Calculated properties

Formula & System & Functional & Remark & Passivation reaction energy (negative if exothermic) exchanging atoms with rhombohedral Sb and graphite (Fermi level at mid-gap of 4H-SiC) [eV] \\
\hline
C dangling bond (backed by three C, a C on a Si site of the top layer) with Sb in place of the C near the interface of SiO2 on the polar faces of 4H-SiC (model 4) & 1.1 Å into the 4H-SiC from its (0001) silicon-face interface with SiO2 (interface 1) & r²SCAN & one site in one model; not checked against measurements & -2.03 \\